First-principles data

* shorted thin-film capacitor of wurtzite-structured Ga0.67Sc0.33N(0001) with C-terminated TaC(111) as top and bottom electrodes, 8 cation planes thick, ordered alloy with zigzag chains of the rarer cation, rock-salt TaC strained to fit the film, abrupt single-domain model, planes counted from the interface that the polarization points away from: r2SCAN+rVV10 (remark: not checked against measurements) avg. cation Bader charge, cation plane no. 1 1.68 e, avg. cation Bader charge, cation plane no. 2 1.69 e, avg. cation Bader charge, cation plane no. 3 1.70 e, avg. cation Bader charge, cation plane no. 4 1.70 e, avg. cation Bader charge, cation plane no. 5 1.70 e, avg. cation Bader charge, cation plane no. 6 1.69 e